We ran ωB97M-V//r2SCAN+rVV10 with a CCSD(T) cluster correction on the ligand transfer F* + SiCl(CH3)3 → Cl* + SiF(CH3)3, which hands Cl to a top Si atom (originally bonded to 3 N and 1 F) on β-Si3N4(0001) with 6.0 F and 6.0 NH per nm² (1.50 nm² cell) (remark: not checked against measurements) and found that its pre-reaction adsorption energy, negative for a bound state is -0.49 eV, its reaction energy from the separated reactants to the separated products is 0.24 eV, its ΔE_rxn (separated reactants → adsorbed products, before desorption) is -0.36 eV and its energy to desorb the gaseous product is 0.60 eV. When the reaction AlMe3 → AlMe2* + Me* (dissociative adsorption) on bare Ge(100), with buckled dimers (p(2×2)) (1.28 nm² slab cell) is calculated with HSE06-D3(BJ)//r2SCAN+rVV10 (remark: not checked against measurements; a more strongly bound state lies off this path), the adsorption energy prior to reaction, negative for binding is -0.68 eV. When the etch step (*O)SiF3 + SF4(g) → *OSF3 + SiF4(g) (SF4 breaking the last Si-O back bond; once the site has reacted with 1 HF) on α-quartz SiO2(0001) with 9.7 geminal silanols per nm² (1.44 nm² cell) is calculated with r2SCAN+rVV10 (remark: not checked against measurements), the pre-reaction adsorption energy (negative = favorable) is -0.36 eV, the reaction energy from separated reactants to separated products is 0.48 eV, the reaction energy from separated reactants to separated products at the most favorable site found is -0.13 eV and the ΔE (separated reactants → adsorbed products) is 0.29 eV. When the reaction PH3(g) → PH2* + H* (dissociative adsorption; PH2 goes to the Al atom and H to the As atom) at two bonded surface atoms (bare Al and bare As) on adsorbate-free GaAs(110) (1.35 nm² slab cell) is calculated with RPBE//r2SCAN+rVV10 (remark: not checked against measurements), the adsorption energy prior to reaction, negative for binding is -0.40 eV and the overall reaction energy, from the separated reactants to the product is -0.17 eV. When the reaction O-H* + WCl5 → O-WCl4* + HCl (first ligand exchange) on hydroxylated monoclinic HfO2(-111), with 2.3 terminal OH and 2.3 bridging OH per nm² (1.31 nm² cell) is calculated with HSE06-D3(BJ)//r2SCAN+rVV10 (remark: not checked against measurements; other bonds change too), the adsorption energy prior to reaction, negative for binding is -3.68 eV. We ran rev-vdW-DF2//r2SCAN+rVV10 on the etch step Cl2(g) → 2 Cl (near the surface, with no covalent bond to it), with none of the surface's bonds parted (the first reaction of Cl2 near the C-C dimer bond of (*C)2(*CH)CH) on diamond(100)(2×1) with each dimer atom capped by one H (lateral cell area of 1.01 nm²) (remark: not checked against measurements) and found that its pre-reaction adsorption energy, negative for a bound state is -0.17 eV. We ran rev-vdW-DF2//r2SCAN+rVV10 on the etch step CH3F(g) → CH3 (on 3 Ti) + F (on 3 Ti) (CH3F breaking its C-F bond) on Ti-terminated TiN(111) surface, free of adsorbates (lateral cell area of 0.93 nm²) (remark: not checked against measurements; its electronic state is in doubt; r2SCAN+rVV10's magnetism here may be an artefact) and found that its pre-reaction adsorption energy, negative for a bound state is -0.42 eV and its reaction energy ΔEr from the isolated reactants to the product is -4.50 eV. We ran r2SCAN+rVV10 on the reaction Si-H* + AlMe3 → Si-Me* + AlHMe2 (ligand's swap with surface hydrogen) on H-terminated Si(100)-(2×1) with one H per dimer atom (periodic cell with a 1.18 nm² cross section) (remark: not checked against measurements) and found that its adsorption energy prior to reaction (negative values indicate binding) is -0.50 eV, its reaction energy from separated reactants to separated products is 0.07 eV, its reaction energy from separated reactants to separated products at the most favorable site found is 0.01 eV, its energy of the adsorbed products relative to the separated reactants, prior to desorption is -0.49 eV and its energy of desorption of the volatile reaction product is 0.56 eV. When the etch step (*Ge)(*Si)(*SiH)GeF + HF(g) → (*Si)(*SiH)GeF2 + *GeH (HF breaking the Ge-Ge back bond) on Si0.5Ge0.5(100)-(2×1), with one H on each dimer atom (at the Ge that starts bonded to F at 1.77, Si at 2.40, Si at 2.47 and Ge at 2.44 Å, whose 2.44 Å bond breaks, 1.22 nm² cell) is calculated with HSE06-D3(BJ)//r2SCAN+rVV10 with a ωB97M-V cluster correction (remark: not checked against measurements; one random arrangement of the alloy), the pre-reaction adsorption energy (negative = favorable) is -0.51 eV and the energy of the product state with respect to the non-interacting reactants is 0.19 eV.